| compound | space group | case | theory | remark | formation energy [eV/atom] | measured |
|---|---|---|---|---|---|---|
| Pt2Ni2GeSi | P4mm | - | LDA | doubtful: it includes the strain energy of another functional's geometry | -0.56 | - |
| Nb6PdGa | P-3 | - | PBEsol | - | -0.22 | - |
| Fe9Al2Si | P-3m1 | - | PBEsol | - | -0.22 | - |
| Y4LuP5 | I4/m | - | PBEsol | - | -1.66 | - |
| CaSbTe3 | R-3 | - | r2SCAN+D3(BJ) | - | -0.67 | - |
| ordered Cd0.5Hg0.5Se | Fd-3m | - | TM | doubtful: it includes the strain energy of another functional's geometry | -0.28 | - |
| BiGaSeO6 | P312 | - | r2SCAN | doubtful: two programs disagree under PBEsol | -1.27 | - |
| La2NiAs | Pnma | - | LDA | doubtful: it includes the strain energy of another functional's geometry | -0.90 | - |
| ScBi2Te4 | R-3m | - | LDA | doubtful: it includes the strain energy of another functional's geometry | -0.46 | - |
| AgAuSnO2 | C2/c | - | MACE-MPA-0 (machine-learned potential) | - | -0.66 | - |
| Ir4CoAl5 | P4/mmm | - | PBEsol | - | -0.89 | - |
| CoMoAs2 | P63/mmc | - | LDA | - | -0.29 | - |
| Ca2CdO3 | Immm | - | PBEsol | - | -2.40 | - |
| C4H8N2O4 | C2/m | - | MACE-MPA-0 (machine-learned potential) | doubtful: it includes the strain energy of another functional's geometry | -0.71 | - |
| CoPd4Ni2Cu | P4mm | - | HSE06 | doubtful: it includes the strain energy of another functional's geometry | -0.21 | - |
| Y3ScAl4 | Im-3m | - | HSE06 | doubtful: it includes the strain energy of another functional's geometry | -0.47 | - |
| AgCu3S2 | R-3m | - | PBEsol | - | 0.02 | - |
| LaScPtPdZn4 | Amm2 | - | HSE06 | doubtful: it relaxed to a cell whose proportions differ from the given one's by over 8% | -0.67 | - |
| C11b niobium disilicide | - | - | r2SCAN+rVV10 | - | -0.45 | NbSi2 (P6222): formation enthalpy -32.1 kcal/mol, or -0.464 eV/atom (298 K) |
| HfTi5Ga2O2 | Amm2 | - | HSE06 | - | -1.36 | - |
| Zr2Ru3Ni | R-3m | - | SevenNet-l3i5 (machine-learned potential) | - | -0.41 | - |
| Ba2MnZn2As2O2 | I4/mmm | spins ferromagnetic | LDA | doubtful: it includes the strain energy of another functional's geometry | -1.37 | - |
| MnPd6Au2 | C2/m | - | MACE-MPA-0 (machine-learned potential) | - | -0.15 | - |
| Ba4Ge3O10 | I4/mmm | - | SevenNet-0 (machine-learned potential) | - | -2.21 | - |
| PtCd2Ag2 | Cm | - | r2SCAN | - | -0.16 | - |
| V10Ru | C2/m | - | MACE-MPA-0 (machine-learned potential) | - | -0.14 | - |
| Mn7CuN2 | P4/mmm | - | r2SCAN | doubtful | -0.27 | - |
| Ni7Si | P-6m2 | - | LDA | - | -0.24 | - |
| ordered Hg0.2Mg0.8S | I-4 | - | PET-OMat-S+D3(BJ) (machine-learned potential) | - | -1.24 | - |
| Pb2SnZn2Se5 | I4mm | - | N12 | - | -0.31 | - |
| BaAu2SnSeO3 | P1 | - | PBEsol | - | -1.06 | - |
| Pd12AuSn3 | P4/mmm | - | PET-OMat-S (machine-learned potential) | - | -0.40 | - |